First-principles data

1. BaZn2Sn2 in I4/mmm: r2SCAN quadrupole coupling size (Zn) 12.0 MHz, highest NQR line (Zn) 3.61 MHz, field gradient Vzz (Sn) -20.5 ×10²¹ V/m², field gradient's asymmetry (Sn) 0.00
2. ScZr₅Al₃ in P6₃/mcm: r2SCAN quadrupole coupling size (Al) 2.08 MHz, highest NQR line (Al) 0.564 MHz
3. Ti4VRh3 in I4/mmm: r2SCAN quadrupole coupling size (V) 1.47 MHz, highest NQR line (V) 0.314 MHz
4. K₂TiO₃ in Cmcm: r2SCAN quadrupole coupling size (Ti) 10.4 MHz, highest NQR line (Ti) 2.14 MHz